Within r2SCAN+rVV10, strontium-doped ZrO$_2$ in the polar Pca2_1 phase, Sr on 3.12% of cation sites with compensating V_O on 1.56% of O sites ((001) film, biaxial strain ε = +3%, one quasi-random cation arrangement in a Zr$_{31}$SrO$_{63}$ cell) is found to have an effective coordination number of strontium of 6.4, a mean interatomic distance from Sr to its bonded neighbors of 2.477 Å, an effective coordination number of zirconium of 6.3, a mean interatomic distance from Zr to its bonded neighbors of 2.151 Å, an effective coordination number of oxygen of 3.2 and a mean interatomic distance from O to its bonded neighbors of 2.154 Å.